First-principles data

Zr4In2AlGa (space group Cmmm), -2% biaxial strain in the (001) plane
functional: r2SCAN+D3(BJ)
mean in-plane stress, positive in tension: -4.308 GPa

HfCoGe (space group Pnma), -2.4% biaxial strain in the (001) plane
functional: r2SCAN meta-GGA
mean in-plane stress, positive in tension: -7.073 GPa

sodium chloride NaCl (space group R3m), (112̄0) in-plane biaxial strain of +3%, no out-of-plane cell relaxation
functional: PET-OMat-S+D3(BJ) (machine-learned potential)
mean in-plane stress, positive in tension: 0.982 GPa

zinc actinium oxide ZnAc₂O₄ (space group I4/mmm), (001) in-plane biaxial strain of +1%, no out-of-plane cell relaxation
functional: MACE-MPA-0+D3(BJ) (machine-learned potential)
mean in-plane stress, positive in tension: 3.102 GPa

strontium copper palladium phosphide Sr₂CuPd₃P₄ (space group P4̄m2), (001) in-plane biaxial strain of +3%, no out-of-plane cell relaxation
functional: DFT (PBEsol)
mean in-plane stress, positive in tension: 6.095 GPa

lanthanum cobalt germanide LaCoGe (space group P4/nmm), (001) plane strained biaxially by -1.5%
functional: DFT (PBEsol)
mean in-plane stress, positive in tension: -2.005 GPa

calcium antimonide CaSb (space group P6₃/mmc), (0001) plane strained biaxially by +3%
functional: HSE06 hybrid DFT
mean in-plane stress, positive in tension: 2.391 GPa

HfTiGe2O8 (space group Imm2), +1.5% biaxial strain in the (001) plane, other dimensions held
functional: DFT (PBEsol)
mean in-plane stress, positive in tension: 6.439 GPa

Ti-Rh compound TiRh₇ (space group Fm3̄m), (110) in-plane biaxial strain of +2%, no out-of-plane cell relaxation
functional: r2SCAN meta-GGA
mean in-plane stress, positive in tension: 11.59 GPa

LiAs₃O₈ (space group C2/m), (001) plane strained biaxially by -3%
functional: DFT (PBEsol)
mean in-plane stress, positive in tension: -6.981 GPa

ordered Ta₀.₁Nb₀.₉ (space group P4/mmm), (001) plane strained biaxially by +2%
functional: DFT (PBEsol)
mean in-plane stress, positive in tension: 4.234 GPa

IrMn (space group P4/mmm), +1.5% biaxial strain in the (001) plane
functional: BEEF-vdW
mean in-plane stress, positive in tension: 4.166 GPa

PbMgSn₃Se₂Te₃ (space group Amm2), (001) plane strained biaxially by -0.5%
functional: r2SCAN meta-GGA
mean in-plane stress, positive in tension: -0.645 GPa

HgAsSb (space group P3m1), (0001) plane strained biaxially by +2%
functional: HSE06 hybrid DFT
mean in-plane stress, positive in tension: 0.256 GPa

barium scandium oxide Ba₃Sc₄O₉ (space group R3̄), (0001) plane strained biaxially by -1%
functional: DFT (PBEsol)
mean in-plane stress, positive in tension: -2.982 GPa

Bi2TeO6 (space group Cmce), -3% biaxial strain in the (100) plane
functional: r2SCAN meta-GGA
mean in-plane stress, positive in tension: -7.788 GPa

U3ReO12 (space group Im-3m), +2.25% biaxial strain in the (110) plane
functional: r2SCAN meta-GGA
mean in-plane stress, positive in tension: 4.825 GPa

ReSTe (space group F4̄3m), (111) in-plane biaxial strain of +3%, no out-of-plane cell relaxation
functional: r2SCAN meta-GGA
mean in-plane stress, positive in tension: 4.842 GPa

SnPbSeTe (space group P4/nmm), (001) in-plane biaxial strain of +1.5%, no out-of-plane cell relaxation
functional: r2SCAN+rVV10
mean in-plane stress, positive in tension: 1.881 GPa

Y3ZrRh4 (space group P4/mmm), -2% biaxial strain in the (001) plane
functional: DFT (PBEsol)
mean in-plane stress, positive in tension: -4.074 GPa

stannite Cu2CdGeSe4 (space group I-42m), -2% biaxial strain in the (001) plane
functional: DFT (PBEsol)
remark: doubtful
mean in-plane stress, positive in tension: -1.424 GPa

Ba3Be3As2PH3 (space group R3), +2.4% biaxial strain in the (10-10) plane
functional: r2SCAN meta-GGA
mean in-plane stress, positive in tension: 2.761 GPa

Ba2ZnAl (space group Imm2), -2.25% biaxial strain in the (100) plane, other dimensions held
functional: HSE06 hybrid DFT
mean in-plane stress, positive in tension: -1.582 GPa

Ca-Au-Ag-Tl compound Ca₃Au₂AgTl₃ (space group P6̄2m), (0001) in-plane biaxial strain of +3%, no out-of-plane cell relaxation
functional: r2SCAN meta-GGA
mean in-plane stress, positive in tension: 3.382 GPa